DFT results

crystal; space group; functional; electronic mean free path ℓ at T = 300 K calculated with r²SCAN [nm]
BaZn₂Si₂; I4/mmm, #139; phonons alone in r2SCAN, at 300 K; 12.5
Sc₃SiS₂; Immm, #71; phonons alone in r2SCAN, at 300 K; 11.0
RhAgH2; R-3m; phonons alone in r2SCAN, at 300 K; 16.1
Hf₂Si; I4/mcm, #140; phonons alone in r2SCAN, at 300 K; 10.4
Hf3HgB4; P-6m2; phonons alone in r2SCAN, at 300 K; 19.6
LaPd₂Si₂; I4/mmm, #139; phonons alone in r2SCAN, at 300 K; 7.5
ZrBeSi; P6₃/mmc, #194; phonons alone in r2SCAN, at 300 K; 31.4